Calculated properties

| Crystal | Space group | Theory | Binding energy per atom relative to free atoms [eV per atom] |
|---|---|---|---|
| euclase (BeAlSiO$_{4}$(OH)) | - | r2SCAN+rVV10 | 6.06 |
| cubic strontium nitrate | Pa$\bar{3}$ | r²SCAN | 4.30 |